DFT results

Crystal  Space group  Functional  400–700 nm absorption cross section per volume of a sphere in water in the small-particle limit [μm²/μm³]  700–1350 nm absorption cross section per volume of a sphere in water in the small-particle limit [μm²/μm³]
SnGa₅Sr₃Ba₂  P6̄m2, hexagonal  DFT (r2SCAN)  17  4.5
CuY₃Se₂  C2/m, monoclinic  DFT (r2SCAN)  23  11
SnGa₃Pt₄Ca₂  P4̄m2, tetragonal  DFT (r2SCAN)  26  4.3
ZnCoMn₂N  P4/mmm, tetragonal  DFT (r2SCAN)  17  6.9
InPt₃Na₂  R3̄m, rhombohedral  DFT (r2SCAN)  19  5.5
GaYbGe  P6₃/mmc, hexagonal  DFT (r2SCAN)  12  4.6
InMg₅Sr₆  Cmmm, orthorhombic  DFT (r2SCAN)  34  8.9
Zn₂Au₉Ca₃  Immm, orthorhombic  DFT (r2SCAN)  28  4.3
OsSmSi₃  I4mm, tetragonal  DFT (r2SCAN)  12  4.2
TcSr₃N₃  R3̄, rhombohedral  DFT (r2SCAN)  13  8.5
Bi₃GaBa  Pmn2₁, orthorhombic  r2SCAN+rVV10  15  5.7
SnRh₂SrSb  P4/nmm, tetragonal  DFT (r2SCAN)  27  5.8